Calculated properties

Formula & System & Functional & Remark & (0/-1) charge transition level above the VBM of In0.5Ga0.5As [eV] \\
\hline
Ga vacancy near the Al2O3/In0.5Ga0.5As(001) (As-terminated) interface & 2.4 Å into the In0.5Ga0.5As from interface 1, the upper As-terminated (001) face of In0.5Ga0.5As against Al2O3, at a site bonded to 4 As & DFT-r2SCAN & one site in one model; one charge is only metastable; includes a wider rearrangement of the stack; not converged with the cell's size; a lower state of another sort isn't counted; the same calculation in HSE06 missed its lab check & -0.80 \\